Calculated properties

Within r2SCAN ΔSCF on r2SCAN+rVV10 geometries, a W atom (in Cl5W; bonded to 5 Cl, and to Co and Si of the surface) of reacted WCl6 (split into Cl5W (on Co and Si) and Cl (on Si)) on bare CoSi2(111), ending in a Si-Co-Si trilayer (coverage 0.91 per nm²) (remark: not checked against measurements; other products may be lower; less sure for a transition metal in a compound) is found to have a work-function-corrected W 4f7/2 binding energy shift vs. W with 6 bonded Cl neighbours in WCl<sub>6</sub> vapour (Φ of the adsorbate-free surface added) of -5.44 eV, an initial-state W 4f7/2 binding energy shift (vs. W bound to 6 Cl in gaseous WCl<sub>6</sub>, work function of the adsorbate-free surface added) of -2.14 eV and a final-state (FS) term of the W 4f7/2 CLS (ref. W bound to 6 Cl in WCl<sub>6</sub> gas, adsorbate-free surface WF added) of -3.30 eV.
Within r2SCAN ΔSCF on r2SCAN+rVV10 geometries, a W atom (bonded to 4 N, and to Ru of the surface) of intact adsorbed W(NtBu)2(NMe2)2 on uncovered (0001) face of ruthenium (0.63 nm⁻² coverage) (remark: not checked against measurements; partly dissociated, with a bond stretched by over 18%; at best metastable, as a reacted form is lower; less sure for a transition metal in a compound) is found to have a core-level W 4f7/2 binding-energy shift (relative to W bonded to 4 N in gaseous W(NtBu)2(NMe2)2, after adding the adsorbate-free surface's work function) of -0.80 eV, an initial-state part of the W 4f7/2 shift (relative to W bonded to 4 N in gaseous W(NtBu)2(NMe2)2, after adding the adsorbate-free surface's work function) of 1.88 eV and a final-state (screening) part of the W 4f7/2 shift (relative to W bonded to 4 N in gaseous W(NtBu)2(NMe2)2, after adding the adsorbate-free surface's work function) of -2.68 eV.
Within HSE06 ΔSCF on r2SCAN+rVV10 geometries, a W atom (in F5W; bonded to 5 F, and to N and O of the surface) of reacted WF6 (split into F5H2NW (with NH2 from the slab, on Hf and O) and F (on Hf)) on aminated (001)-oriented monoclinic HfO<sub>2</sub> with surface densities of 3.8 nm⁻² for bridging NH<sub>2</sub> and 3.8 nm⁻² for bridging OH (0.95 nm⁻² coverage) (remark: not checked against measurements; the surface is metastable, as it has a lower form; other products may be lower; less sure, as electrons probably drifted into a level that the hole pulls down; less sure for a transition metal in a compound) is found to have a W 4f7/2 BE shift from W with 6 bonded F neighbors in WF<sub>6</sub> vapor of -4.61 eV.
A W atom (in F5W; bonded to 5 F, and to As of the surface) of the adsorbed product of the step WF6 → WF5* + F* on bare GaAs(110) (coverage 0.74 per nm²) was studied in PBEsol ΔSCF on r2SCAN+rVV10 geometries (remark: not checked against measurements; the product may have lower forms; less sure, as electrons probably drifted into a level that the hole pulls down; less sure for a transition metal in a compound), where its W 4f7/2 BE shift from W with 6 bonded F neighbors in WF<sub>6</sub> vapor equals -5.46 eV.